Relaxed structures from a DFT study of Ru substituting for Ti at the coincidence interface of C54 TiSi2(001) with Ti-terminated TiN(111)

They can include metastable forms and reference structures, such as a clean host or a free molecule. Learned potentials proposed many of the starting structures, and made any amorphous part.

A slab (N57RuSi84Ti117, net moment 9.9 μB), relaxed in r2SCAN with the first 59 atoms held:
259
Lattice="11.873 4.1324 0 2.3153 12.3972 0 0 0 33.44" pbc="T T F"
N 5.993 2.881 12.629
N 10.833 10.036 12.637
N 9.554 12.662 12.638
N 11.152 15.067 12.637
N 1.489 0.721 12.671
N 3.136 3.07 12.661
N 10.489 5.062 12.72
N 7.623 5.269 12.656
N 4.684 5.479 12.679
N 1.853 5.725 12.714
N 12.097 7.457 12.729
N 9.222 7.666 12.7
N 6.315 7.886 12.724
N 3.45 8.088 12.681
N 7.937 10.29 12.687
N 5.061 10.464 12.736
N 2.166 10.709 12.698
N 12.441 12.46 12.67
N 6.671 12.865 12.661
Ti 6.109 4.567 13.722
Ti 10.93 11.698 13.731
Ti 4.564 2.109 13.843
Ti 7.717 6.919 13.849
Ti 9.324 9.356 13.83
Ti 5.141 12.143 13.834
Ti 1.655 2.391 13.873
Ti 8.968 4.285 13.901
Ti 3.227 4.673 13.916
Ti 4.81 7.104 13.888
Ti 1.941 7.447 13.91
Ti 12.232 9.164 13.885
Ti 3.497 9.743 13.884
Ti 8.077 11.992 13.892
Ti 2.341 12.381 13.874
Ti 12.467 14.15 13.855
Ti 9.672 14.332 13.866
Ti 10.572 6.721 13.986
Ti 6.492 9.552 13.988
Si 6.182 6.657 16.047
Si 10.833 9.557 16.049
Si 13.532 13.508 16.039
Si 8.488 13.602 16.032
Si 1.203 1.204 16.094
Si 3.486 2.709 16.054
Si 8.522 5.519 16.061
Si 8.543 10.79 16.062
Si 3.856 11.013 16.078
Si 10.798 15.091 16.07
Ti 6.071 3.892 16.218
Si 3.765 5.577 16.19
Si 1.316 6.602 16.196
Ti 10.915 12.4 16.217
Ti 1.279 3.96 16.28
Ti 10.782 3.991 16.3
Ti 3.899 8.213 16.301
Ti 8.494 8.15 16.286
Ti 6.212 12.269 16.264
Si 6.184 9.599 16.443
Si 10.831 6.714 16.457
Ti 4.488 2.155 6.504
Ti 1.608 2.373 6.51
Ti 8.991 4.333 6.507
Ti 6.106 4.551 6.503
Ti 3.222 4.767 6.507
Ti 10.603 6.722 6.513
Ti 7.723 6.941 6.51
Ti 4.84 7.161 6.512
Ti 1.958 7.377 6.51
Ti 12.215 9.114 6.511
Ti 9.335 9.328 6.511
Ti 6.455 9.549 6.514
Ti 3.575 9.77 6.515
Ti 10.95 11.723 6.502
Ti 8.069 11.939 6.505
Ti 5.189 12.158 6.512
Ti 2.312 12.38 6.511
Ti 12.569 14.12 6.505
Ti 9.687 14.336 6.499
N 2.988 1.429 7.669
N 7.487 3.607 7.662
N 4.603 3.824 7.663
N 1.723 4.041 7.671
N 11.983 5.781 7.675
N 9.105 5.998 7.674
N 6.219 6.217 7.67
N 3.337 6.436 7.67
N 10.717 8.386 7.674
N 7.835 8.604 7.674
N 4.955 8.823 7.676
N 2.077 9.044 7.672
N 12.332 10.782 7.669
N 9.449 10.995 7.667
N 6.569 11.213 7.671
N 3.691 11.435 7.677
N 11.066 13.393 7.661
N 8.183 13.608 7.662
N 12.685 15.787 7.67
Ti 1.488 0.704 8.904
Ti 5.985 2.88 8.884
Ti 3.102 3.097 8.897
Ti 10.485 5.057 8.91
Ti 7.602 5.276 8.893
Ti 4.717 5.49 8.892
Ti 1.841 5.707 8.904
Ti 12.099 7.447 8.909
Ti 9.216 7.665 8.908
Ti 6.334 7.882 8.91
Ti 3.455 8.1 8.91
Ti 10.832 10.054 8.895
Ti 7.947 10.27 8.903
Ti 5.069 10.488 8.909
Ti 2.19 10.711 8.903
Ti 12.447 12.45 8.89
Ti 9.565 12.665 8.885
Ti 6.682 12.879 8.895
Ti 11.183 15.062 8.893
N 4.486 2.151 10.164
N 1.604 2.374 10.187
N 8.989 4.336 10.173
N 6.1 4.553 10.16
N 3.214 4.766 10.177
N 10.604 6.72 10.19
N 7.723 6.94 10.186
N 4.831 7.161 10.185
N 1.955 7.378 10.178
N 12.216 9.111 10.184
N 9.331 9.321 10.183
N 6.448 9.542 10.194
N 3.571 9.765 10.191
N 10.947 11.72 10.165
N 8.058 11.936 10.171
N 5.184 12.153 10.183
N 12.565 14.125 10.172
N 9.678 14.332 10.156
N 14.18 16.515 10.19
Ti 7.493 3.609 11.425
Ti 4.593 3.827 11.432
Ti 6.208 6.224 11.443
Ti 12.337 10.778 11.443
Ti 9.438 10.984 11.431
Ti 11.062 13.396 11.428
Ti 8.186 13.605 11.437
Ti 2.983 1.427 11.451
Ti 1.724 4.044 11.482
Ti 11.985 5.787 11.489
Ti 9.107 5.996 11.475
Ti 3.337 6.426 11.472
Ti 10.722 8.378 11.473
Ti 7.82 8.6 11.484
Ti 4.952 8.828 11.498
Ti 2.057 9.044 11.457
Ti 6.563 11.204 11.478
Ti 3.681 11.436 11.461
Ti 12.684 15.79 11.473
Ti 4.927 1.944 18.229
Ti 12.072 14.347 18.231
Si 7.37 3.343 18.297
Si 2.592 3.358 18.343
Si 4.871 4.686 18.313
Ti 7.313 6.07 18.32
Si 2.543 8.797 18.334
Ti 9.69 10.205 18.312
Si 2.581 11.593 18.329
Si 12.12 11.598 18.302
Si 4.854 12.966 18.306
Si 9.618 12.954 18.282
Si 9.635 4.723 18.387
Ti 2.557 6.069 18.383
Ti 12.088 6.057 18.437
Si 4.993 7.45 18.405
Si 9.686 7.466 18.431
Si 7.312 8.806 18.418
Si 12.008 8.813 18.405
Ti 4.902 10.23 18.407
Si 7.356 11.556 18.352
Si 4.988 3.317 20.434
Si 9.727 11.632 20.445
Si 7.23 12.964 20.426
Si 11.998 12.966 20.42
Ti 9.648 14.335 20.449
Si 0.162 0.518 20.535
Ti 2.562 1.953 20.487
Si 2.522 4.685 20.506
Si 7.282 4.656 20.477
Ti 4.944 6.043 20.508
Ti 9.698 6.061 20.539
Si 7.352 7.44 20.506
Si 2.603 7.465 20.473
Si 12.092 7.484 20.536
Si 4.912 8.808 20.502
Si 9.658 8.831 20.512
Ti 2.547 10.202 20.479
Ti 7.31 10.218 20.501
Ti 12.069 10.243 20.497
Si 4.945 11.638 20.499
Si 12.071 15.722 20.455
Si 6.133 2.635 22.6
Ti 3.769 4.021 22.605
Ti 8.53 3.97 22.616
Si 6.175 5.367 22.642
Si 8.47 6.729 22.639
Si 3.707 6.762 22.601
Ti 6.128 8.119 22.619
Si 3.77 9.529 22.598
Si 8.526 9.54 22.62
Si 6.065 10.884 22.591
Si 10.776 10.857 22.593
Ti 8.451 12.271 22.565
Ti 13.238 12.292 22.554
Si 6.137 13.687 22.579
Si 10.923 13.685 22.568
Si 13.181 15.021 22.623
Si 1.349 2.63 22.665
Si 1.386 5.404 22.654
Si 10.945 5.394 22.674
Ti 10.857 8.155 22.661
Ti 3.742 12.283 22.656
Ru 10.806 12.269 24.585
Si 3.772 2.653 24.732
Si 3.656 5.421 24.747
Ti 3.732 8.132 24.75
Si 6.149 9.52 24.68
Si 8.436 10.917 24.728
Si 13.126 10.981 24.718
Ti 6.143 12.309 24.709
Si 8.54 13.651 24.692
Si 13.389 13.683 24.675
Si 10.97 14.98 24.741
Si 1.474 1.27 24.806
Ti 6.164 3.99 24.822
Si 8.552 5.358 24.751
Si 6.062 6.738 24.772
Si 10.809 6.751 24.808
Ti 8.467 8.109 24.769
Si 10.795 9.537 24.786
Si 3.814 10.845 24.78
Ti 1.3 4.029 24.863
Ti 11.003 4.005 24.873
Ti 5.18 2.13 26.791
Ti 7.189 5.813 26.844
Ti 2.389 6.272 26.823
Si 9.741 12.878 26.815
Ti 12.265 14.129 26.792
Si 7.695 3.038 26.927
Si 2.769 3.245 26.88
Si 9.551 4.699 26.888
Si 4.646 4.883 26.903
Ti 12.089 6.078 26.868
Si 11.783 8.995 26.937
Ti 9.361 10.138 26.893
Ti 5.315 10.255 26.867
Si 2.918 11.453 26.941
Si 11.704 11.517 26.863
Si 9.667 7.422 26.997
Si 4.979 7.499 26.95
Si 7.333 11.984 27.004
Si 5.021 13.008 26.973
Si 7.4 8.365 27.151
Si 3.019 8.915 27.177

A slab (N57Si84Ti118, net moment 8.9 μB), relaxed in r2SCAN with the first 59 atoms held:
259
Lattice="11.873 4.1324 0 2.3153 12.3972 0 0 0 33.44" pbc="T T F"
N 5.993 2.881 12.629
N 10.833 10.036 12.637
N 9.554 12.662 12.638
N 11.152 15.067 12.637
N 1.489 0.721 12.671
N 3.136 3.07 12.661
N 10.489 5.062 12.72
N 7.623 5.269 12.656
N 4.684 5.479 12.679
N 1.853 5.725 12.714
N 12.097 7.457 12.729
N 9.222 7.666 12.7
N 6.315 7.886 12.724
N 3.45 8.088 12.681
N 7.937 10.29 12.687
N 5.061 10.464 12.736
N 2.166 10.709 12.698
N 12.441 12.46 12.67
N 6.671 12.865 12.661
Ti 6.109 4.567 13.722
Ti 10.93 11.698 13.731
Ti 4.564 2.109 13.843
Ti 7.717 6.919 13.849
Ti 9.324 9.356 13.83
Ti 5.141 12.143 13.834
Ti 1.655 2.391 13.873
Ti 8.968 4.285 13.901
Ti 3.227 4.673 13.916
Ti 4.81 7.104 13.888
Ti 1.941 7.447 13.91
Ti 12.232 9.164 13.885
Ti 3.497 9.743 13.884
Ti 8.077 11.992 13.892
Ti 2.341 12.381 13.874
Ti 12.467 14.15 13.855
Ti 9.672 14.332 13.866
Ti 10.572 6.721 13.986
Ti 6.492 9.552 13.988
Si 6.182 6.657 16.047
Si 10.833 9.557 16.049
Si 13.532 13.508 16.039
Si 8.488 13.602 16.032
Si 1.203 1.204 16.094
Si 3.486 2.709 16.054
Si 8.522 5.519 16.061
Si 8.543 10.79 16.062
Si 3.856 11.013 16.078
Si 10.798 15.091 16.07
Ti 6.071 3.892 16.218
Si 3.765 5.577 16.19
Si 1.316 6.602 16.196
Ti 10.915 12.4 16.217
Ti 1.279 3.96 16.28
Ti 10.782 3.991 16.3
Ti 3.899 8.213 16.301
Ti 8.494 8.15 16.286
Ti 6.212 12.269 16.264
Si 6.184 9.599 16.443
Si 10.831 6.714 16.457
Ti 4.488 2.155 6.504
Ti 1.608 2.373 6.511
Ti 8.991 4.333 6.507
Ti 6.106 4.551 6.503
Ti 3.222 4.767 6.507
Ti 10.603 6.722 6.513
Ti 7.722 6.941 6.51
Ti 4.84 7.161 6.512
Ti 1.958 7.377 6.51
Ti 12.215 9.114 6.511
Ti 9.335 9.328 6.511
Ti 6.455 9.548 6.514
Ti 3.575 9.77 6.515
Ti 10.95 11.723 6.502
Ti 8.069 11.939 6.505
Ti 5.189 12.158 6.512
Ti 2.312 12.38 6.511
Ti 12.569 14.12 6.505
Ti 9.687 14.336 6.499
N 2.988 1.429 7.669
N 7.487 3.607 7.662
N 4.602 3.824 7.663
N 1.723 4.041 7.671
N 11.983 5.781 7.675
N 9.105 5.998 7.674
N 6.219 6.217 7.67
N 3.337 6.436 7.67
N 10.717 8.386 7.674
N 7.835 8.604 7.674
N 4.955 8.823 7.676
N 2.077 9.044 7.673
N 12.332 10.782 7.669
N 9.449 10.995 7.667
N 6.569 11.213 7.671
N 3.691 11.435 7.677
N 11.066 13.393 7.661
N 8.183 13.608 7.662
N 12.685 15.787 7.67
Ti 1.488 0.704 8.904
Ti 5.984 2.88 8.884
Ti 3.102 3.097 8.897
Ti 10.485 5.057 8.91
Ti 7.602 5.276 8.893
Ti 4.717 5.49 8.892
Ti 1.841 5.707 8.904
Ti 12.099 7.447 8.909
Ti 9.216 7.665 8.908
Ti 6.334 7.882 8.91
Ti 3.455 8.1 8.91
Ti 10.832 10.054 8.895
Ti 7.947 10.27 8.903
Ti 5.069 10.488 8.909
Ti 2.19 10.711 8.903
Ti 12.447 12.45 8.89
Ti 9.564 12.664 8.885
Ti 6.682 12.879 8.895
Ti 11.183 15.062 8.893
N 4.486 2.15 10.164
N 1.604 2.374 10.188
N 8.989 4.336 10.173
N 6.1 4.553 10.16
N 3.214 4.766 10.177
N 10.604 6.72 10.19
N 7.723 6.94 10.186
N 4.831 7.161 10.185
N 1.955 7.378 10.178
N 12.216 9.111 10.184
N 9.33 9.321 10.183
N 6.448 9.542 10.194
N 3.571 9.765 10.191
N 10.947 11.72 10.165
N 8.058 11.936 10.171
N 5.184 12.152 10.183
N 12.565 14.125 10.173
N 9.678 14.332 10.156
N 14.18 16.515 10.19
Ti 7.493 3.609 11.426
Ti 4.593 3.826 11.432
Ti 6.208 6.224 11.443
Ti 12.337 10.777 11.444
Ti 9.438 10.984 11.431
Ti 11.062 13.397 11.428
Ti 8.186 13.605 11.437
Ti 2.983 1.427 11.451
Ti 1.724 4.044 11.482
Ti 11.985 5.787 11.489
Ti 9.107 5.997 11.475
Ti 3.337 6.426 11.472
Ti 10.722 8.378 11.473
Ti 7.82 8.6 11.484
Ti 4.952 8.829 11.498
Ti 2.057 9.044 11.457
Ti 6.563 11.204 11.478
Ti 3.681 11.436 11.461
Ti 12.684 15.79 11.473
Ti 4.932 1.941 18.236
Ti 12.07 14.344 18.238
Si 7.37 3.344 18.293
Si 2.592 3.354 18.337
Si 4.872 4.686 18.309
Ti 7.312 6.074 18.32
Si 2.539 8.794 18.337
Ti 9.692 10.207 18.314
Si 2.578 11.589 18.323
Si 12.117 11.601 18.307
Si 9.622 12.95 18.289
Si 4.858 12.964 18.303
Si 9.64 4.724 18.386
Ti 2.557 6.072 18.389
Ti 12.093 6.056 18.426
Si 4.994 7.455 18.403
Si 9.686 7.47 18.432
Si 7.313 8.81 18.421
Si 12.009 8.812 18.394
Ti 4.901 10.229 18.406
Si 7.354 11.557 18.359
Si 4.995 3.32 20.439
Si 7.246 12.96 20.441
Si 12.006 12.964 20.434
Ti 9.651 14.345 20.444
Si 0.166 0.52 20.516
Ti 2.569 1.946 20.477
Si 2.531 4.679 20.501
Si 7.273 4.664 20.474
Ti 4.94 6.049 20.497
Ti 9.689 6.067 20.534
Si 7.341 7.445 20.514
Si 2.589 7.469 20.493
Si 12.094 7.476 20.517
Si 4.909 8.806 20.5
Si 9.657 8.838 20.514
Ti 2.547 10.205 20.477
Ti 7.314 10.213 20.514
Ti 12.066 10.226 20.488
Si 4.955 11.633 20.495
Si 9.723 11.624 20.454
Si 12.066 15.72 20.454
Si 1.361 2.624 22.642
Si 6.122 2.629 22.609
Ti 3.772 4.004 22.604
Ti 8.53 4.014 22.601
Si 1.403 5.385 22.636
Si 6.179 5.39 22.628
Si 10.943 5.392 22.631
Si 3.709 6.747 22.592
Si 8.464 6.76 22.642
Ti 6.112 8.133 22.626
Ti 10.872 8.138 22.632
Si 3.76 9.525 22.597
Si 8.519 9.52 22.648
Si 6.067 10.889 22.596
Si 10.819 10.882 22.578
Ti 3.732 12.279 22.628
Ti 8.475 12.278 22.592
Ti 13.225 12.277 22.601
Si 6.137 13.672 22.572
Si 10.883 13.67 22.559
Si 13.19 15.026 22.611
Si 3.795 2.605 24.72
Si 3.734 5.408 24.726
Si 8.536 5.393 24.749
Ti 3.722 8.128 24.727
Si 6.117 9.561 24.737
Si 10.842 9.559 24.733
Si 3.717 10.856 24.738
Ti 6.118 12.288 24.711
Ti 10.856 12.277 24.698
Si 8.549 13.653 24.741
Si 13.285 13.663 24.745
Si 10.864 14.991 24.711
Si 1.469 1.246 24.771
Ti 1.377 4.005 24.839
Ti 6.15 4.012 24.823
Ti 10.919 4.014 24.797
Si 10.878 6.743 24.758
Si 1.296 6.77 24.752
Si 6.062 6.764 24.765
Ti 8.484 8.132 24.828
Si 8.42 10.898 24.757
Si 7.539 3.204 26.849
Ti 7.279 6.069 26.844
Ti 5.062 1.966 26.856
Si 2.785 3.195 26.865
Si 4.752 4.818 26.873
Si 9.567 4.754 26.895
Ti 2.472 6.055 26.856
Ti 12.147 6.075 26.856
Si 9.872 7.366 26.904
Si 4.904 7.473 26.917
Si 2.532 8.768 26.882
Si 7.113 8.858 26.856
Si 11.862 8.964 26.873
Ti 4.906 10.203 26.915
Ti 9.591 10.198 26.881
Si 2.701 11.583 26.851
Si 7.258 11.661 26.901
Si 11.973 11.659 26.916
Si 4.984 12.913 26.927
Si 9.737 12.895 26.909
Ti 12.11 14.353 26.878

A slab (N57RuSi84Ti117, net moment 9.8 μB), relaxed in r2SCAN with the first 59 atoms held:
259
Lattice="11.873 4.1324 0 2.3153 12.3972 0 0 0 33.44" pbc="T T F"
N 5.993 2.881 12.629
N 10.833 10.036 12.637
N 9.554 12.662 12.638
N 11.152 15.067 12.637
N 1.489 0.721 12.671
N 3.136 3.07 12.661
N 10.489 5.062 12.72
N 7.623 5.269 12.656
N 4.684 5.479 12.679
N 1.853 5.725 12.714
N 12.097 7.457 12.729
N 9.222 7.666 12.7
N 6.315 7.886 12.724
N 3.45 8.088 12.681
N 7.937 10.29 12.687
N 5.061 10.464 12.736
N 2.166 10.709 12.698
N 12.441 12.46 12.67
N 6.671 12.865 12.661
Ti 6.109 4.567 13.722
Ti 10.93 11.698 13.731
Ti 4.564 2.109 13.843
Ti 7.717 6.919 13.849
Ti 9.324 9.356 13.83
Ti 5.141 12.143 13.834
Ti 1.655 2.391 13.873
Ti 8.968 4.285 13.901
Ti 3.227 4.673 13.916
Ti 4.81 7.104 13.888
Ti 1.941 7.447 13.91
Ti 12.232 9.164 13.885
Ti 3.497 9.743 13.884
Ti 8.077 11.992 13.892
Ti 2.341 12.381 13.874
Ti 12.467 14.15 13.855
Ti 9.672 14.332 13.866
Ti 10.572 6.721 13.986
Ti 6.492 9.552 13.988
Si 6.182 6.657 16.047
Si 10.833 9.557 16.049
Si 13.532 13.508 16.039
Si 8.488 13.602 16.032
Si 1.203 1.204 16.094
Si 3.486 2.709 16.054
Si 8.522 5.519 16.061
Si 8.543 10.79 16.062
Si 3.856 11.013 16.078
Si 10.798 15.091 16.07
Ti 6.071 3.892 16.218
Si 3.765 5.577 16.19
Si 1.316 6.602 16.196
Ti 10.915 12.4 16.217
Ti 1.279 3.96 16.28
Ti 10.782 3.991 16.3
Ti 3.899 8.213 16.301
Ti 8.494 8.15 16.286
Ti 6.212 12.269 16.264
Si 6.184 9.599 16.443
Si 10.831 6.714 16.457
Ti 4.488 2.155 6.504
Ti 1.608 2.373 6.511
Ti 8.991 4.333 6.507
Ti 6.106 4.551 6.503
Ti 3.222 4.767 6.507
Ti 10.603 6.722 6.513
Ti 7.722 6.941 6.51
Ti 4.84 7.161 6.512
Ti 1.958 7.377 6.51
Ti 12.215 9.114 6.511
Ti 9.335 9.328 6.511
Ti 6.455 9.548 6.514
Ti 3.575 9.77 6.515
Ti 10.95 11.723 6.502
Ti 8.069 11.939 6.505
Ti 5.189 12.158 6.512
Ti 2.312 12.38 6.511
Ti 12.569 14.12 6.505
Ti 9.687 14.336 6.499
N 2.988 1.429 7.669
N 7.487 3.607 7.662
N 4.602 3.824 7.663
N 1.723 4.041 7.671
N 11.983 5.781 7.675
N 9.105 5.998 7.674
N 6.219 6.217 7.67
N 3.337 6.436 7.67
N 10.717 8.386 7.674
N 7.835 8.604 7.674
N 4.955 8.823 7.676
N 2.077 9.044 7.673
N 12.332 10.782 7.669
N 9.449 10.995 7.667
N 6.569 11.213 7.671
N 3.691 11.435 7.677
N 11.066 13.393 7.661
N 8.183 13.608 7.662
N 12.685 15.787 7.67
Ti 1.488 0.704 8.904
Ti 5.985 2.88 8.884
Ti 3.102 3.097 8.897
Ti 10.485 5.057 8.91
Ti 7.602 5.276 8.893
Ti 4.717 5.49 8.892
Ti 1.841 5.707 8.904
Ti 12.099 7.447 8.909
Ti 9.216 7.665 8.908
Ti 6.334 7.882 8.91
Ti 3.455 8.1 8.91
Ti 10.832 10.054 8.895
Ti 7.947 10.27 8.903
Ti 5.069 10.488 8.909
Ti 2.19 10.711 8.903
Ti 12.447 12.45 8.89
Ti 9.564 12.664 8.885
Ti 6.682 12.879 8.895
Ti 11.184 15.062 8.893
N 4.486 2.15 10.164
N 1.604 2.374 10.188
N 8.989 4.336 10.173
N 6.1 4.553 10.16
N 3.214 4.766 10.177
N 10.604 6.72 10.19
N 7.723 6.94 10.186
N 4.831 7.16 10.185
N 1.955 7.378 10.178
N 12.216 9.111 10.184
N 9.33 9.321 10.183
N 6.448 9.542 10.195
N 3.571 9.765 10.191
N 10.947 11.72 10.165
N 8.058 11.936 10.171
N 5.184 12.152 10.183
N 12.565 14.125 10.172
N 9.678 14.332 10.156
N 14.18 16.515 10.19
Ti 7.493 3.609 11.426
Ti 4.593 3.826 11.432
Ti 6.208 6.224 11.443
Ti 12.336 10.777 11.444
Ti 9.438 10.984 11.431
Ti 11.062 13.397 11.428
Ti 8.186 13.605 11.437
Ti 2.983 1.427 11.451
Ti 1.724 4.044 11.482
Ti 11.985 5.787 11.489
Ti 9.107 5.997 11.475
Ti 3.337 6.426 11.472
Ti 10.722 8.378 11.473
Ti 7.82 8.6 11.484
Ti 4.952 8.828 11.498
Ti 2.056 9.044 11.457
Ti 6.563 11.204 11.478
Ti 3.681 11.436 11.461
Ti 12.684 15.79 11.474
Ti 4.928 1.935 18.238
Ti 12.069 14.347 18.239
Si 2.586 3.346 18.334
Si 7.368 3.34 18.297
Si 4.874 4.683 18.305
Ti 7.31 6.073 18.32
Si 2.543 8.803 18.336
Ti 9.695 10.21 18.316
Si 2.581 11.591 18.33
Si 12.12 11.607 18.306
Si 9.619 12.95 18.294
Si 4.852 12.957 18.309
Si 9.637 4.719 18.388
Ti 2.558 6.074 18.379
Ti 12.087 6.052 18.427
Si 4.994 7.46 18.402
Si 9.684 7.47 18.431
Si 7.316 8.815 18.425
Si 12.011 8.813 18.391
Ti 4.905 10.231 18.411
Si 7.358 11.561 18.367
Si 5.002 3.312 20.434
Si 11.992 12.973 20.439
Si 0.161 0.519 20.527
Ti 2.581 1.939 20.48
Si 2.541 4.679 20.471
Si 7.279 4.66 20.473
Ti 4.944 6.047 20.488
Ti 9.696 6.063 20.532
Si 7.34 7.445 20.51
Si 2.583 7.469 20.471
Si 12.087 7.476 20.507
Si 4.907 8.808 20.505
Si 9.654 8.842 20.51
Ti 2.542 10.208 20.485
Ti 7.299 10.221 20.525
Ti 12.053 10.236 20.483
Si 4.962 11.632 20.518
Si 9.717 11.627 20.466
Si 7.239 12.956 20.46
Ti 9.655 14.34 20.455
Si 12.068 15.721 20.468
Si 1.352 2.598 22.591
Si 6.11 2.623 22.598
Ti 3.758 3.984 22.571
Ti 8.519 4.001 22.614
Si 1.404 5.377 22.569
Si 6.175 5.386 22.627
Si 8.47 6.746 22.62
Si 3.718 6.775 22.571
Ti 6.125 8.147 22.63
Ti 10.871 8.137 22.629
Si 8.523 9.538 22.618
Si 3.773 9.552 22.592
Si 10.821 10.897 22.623
Ti 3.72 12.273 22.647
Ti 8.476 12.283 22.609
Ti 13.239 12.3 22.572
Si 6.136 13.662 22.634
Si 10.885 13.66 22.599
Si 13.177 15.019 22.637
Si 10.926 5.388 22.672
Si 6.069 10.895 22.668
Si 3.861 5.402 24.643
Si 1.263 6.748 24.642
Ti 1.344 3.993 24.69
Ti 8.498 8.143 24.731
Ti 3.78 8.159 24.692
Si 8.506 10.879 24.75
Si 8.474 13.674 24.742
Si 10.84 15.005 24.745
Si 1.37 1.293 24.752
Si 3.701 2.666 24.752
Ti 6.13 3.993 24.807
Si 8.49 5.407 24.753
Si 6.067 6.764 24.775
Si 10.808 6.769 24.794
Si 6.188 9.516 24.794
Si 10.93 9.52 24.772
Si 3.75 10.859 24.754
Ti 10.867 12.288 24.806
Si 13.298 13.618 24.754
Ti 10.894 3.997 24.856
Ti 6.103 12.288 24.854
Ru 2.562 6.075 26.473
Ti 4.902 2.035 26.847
Ti 12.098 14.247 26.849
Si 7.53 3.227 26.89
Si 2.567 3.563 26.943
Si 4.748 4.767 26.901
Si 9.518 4.845 26.892
Ti 7.203 6.063 26.893
Ti 12.061 6.192 26.893
Si 2.556 8.585 26.946
Ti 4.932 10.092 26.895
Ti 9.794 10.22 26.889
Si 7.476 11.432 26.89
Si 2.748 11.493 26.889
Si 12.249 11.513 26.902
Si 9.466 13.05 26.888
Si 4.701 13.081 26.886
Si 4.741 7.322 26.953
Si 9.581 7.499 26.961
Si 7.416 8.783 26.964
Si 12.257 8.959 26.951
